Ti2Ni4ZnAl (space group P-3m1) was studied in DFT (r2SCAN), where its electronic DOS in a window of about ±0.2 eV centered on the Fermi energy equals 0.758 states/eV per atom.

Within LDA+SOC, Ni₇Co₂ (space group P-31m) is found to have an electronic DOS in a window of about ±0.2 eV centered on the Fermi energy of 1.327 states/eV per atom, a largest atomic spin magnetic moment of 1.592 μB and a magnitude of the largest atomic orbital magnetic moment of 0.063 μB.

Within r2SCAN+SOC, RePd5 (space group Cmmm) is found to have an electronic DOS in a window of about ±0.2 eV centered on the Fermi energy of 0.849 states/eV per atom.

PtTe (space group R-3m) (strained +0.75% in shear between [11-20] and [1-100]) was studied in TASK, where its electronic DOS in a window of about ±0.2 eV centered on the Fermi energy equals 0.413 states/eV per atom and its average vF equals 8.866 10⁵ m/s.

Within DFT-LDA, HfZr3Mo2Ge4 (space group Amm2) is found to have an electronic DOS in a window of about ±0.2 eV centered on the Fermi energy of 0.339 states/eV per atom.

Cu₂Fe₃Ir₃ (space group Cmmm) (under biaxial strain of -3.6% in the (001) plane, other dimensions fixed) was studied in DFT (PBEsol), where its electronic DOS in a window of about ±0.2 eV centered on the Fermi energy equals 0.922 states/eV per atom, its electron spin polarization in an energy window around EF equals -4.28 %, its largest atomic spin magnetic moment equals 2.345 μB, its strain energy per atom equals 60.72 meV per atom and its ⟨σ∥⟩ (tension positive) equals -23.99 GPa.

NbPt2SSe5 (space group P3m1) (at 3 GPa) was studied in GFN1-xTB (tight binding), where its electronic DOS in a window of about ±0.2 eV centered on the Fermi energy equals 1.066 states/eV per atom.

Pd₃Mo (space group R-3m) was studied in HSEsol, where its electronic DOS in a window of about ±0.2 eV centered on the Fermi energy equals 0.768 states/eV per atom and its average vF equals 5.046 10⁵ m/s.

Within DFT (PBEsol), ZnSiAs₂ (zinc silicon arsenide) (space group I-42d) (in the unit cell of SnSiAs₂) is found to have an electronic DOS in a window of about ±0.2 eV centered on the Fermi energy of 0.330 states/eV per atom.

Within DFT (r2SCAN), Co₂Ta (space group Fd-3m) (in the unit cell of PuCo₂) is found to have an electronic DOS in a window of about ±0.2 eV centered on the Fermi energy of 1.125 states/eV per atom, an electron spin polarization in an energy window around EF of -6.02 % and a largest atomic spin magnetic moment of 1.683 μB.

Within TASK, Y8Pd (space group P-62m) is found to have an electronic DOS in a window of about ±0.2 eV centered on the Fermi energy of 1.135 states/eV per atom.

Within rMS-RPBEl, TiTaMo4 (space group Cmmm) is found to have an electronic DOS in a window of about ±0.2 eV centered on the Fermi energy of 0.572 states/eV per atom.